Calculated properties

* organosilicate glass (SiCOH) with two methyl groups to three Si (modelled as Si27C18O45H54), reaction Si-O + NH3 → Si-NH2 + H-O of one molecule with one Si-O bond, at one 1.63 Å bond picked for a low transition state, with the attacked Si bonded to 4 O, and the leaving O to 2 Si at an angle of 126° to the bond: r²SCAN+rVV10 (remark: this method missed its lab check on reaction energies; the glass is a bond-switching model) ΔrG at 25 °C and gas partial pressures of 1 bar each 0.58 eV, ΔrG at 400 °C and gas partial pressures of 1 bar each 1.16 eV, ΔrG at 900 °C and gas partial pressures of 1 bar each 1.88 eV
* α-quartz SiO2 [P3221], Al on Si's site next to F on O's site, charge -1, spin 1/2, about C1 symmetry, nucleus: F with 1 Al at 1.76 Å, part of the defect, 2.08 Å from the atom with the most spin: r²SCAN on HSE06 geometries (remark: this charge is never the stable one) local spin population from Voronoi analysis 0.138 electrons
* amorphous In-Ga-Zn oxide (In:Ga:Zn = 2:3:1), In atom (bonded to 6 O; 3.01 Å from the defect) at interstitial H (charge -1; as H on metal; nearest metals Zn at 1.6 Å, Ga at 1.9 Å, Zn at 2.3 Å, Ga at 2.8 Å and Ga at 3.0 Å): LAK on r²SCAN geometries (remark: such values missed their lab check, which had only other elements; a learned potential made the glass; usually not the lowest form at this charge) ¹¹⁵In NQCC (C_Q) 114 MHz
* K2Cu5Te5 [Cmcm, #63], r2SCAN structure, axes a < b < c: r²SCAN with spin–orbit coupling + Boltzmann transport with a constant mean free path (remark: the same calculation in r2SCAN missed its lab check; without dispersion, so weakly bound layers or chains may lie too far apart; may not be converged; so anisotropic that a polycrystal's value can lie far from the mean; numerically unsure, as it hardly conducts in one direction) 1/(e·abs(mean RH)) at 295 K 0.0380 ×10²² cm⁻³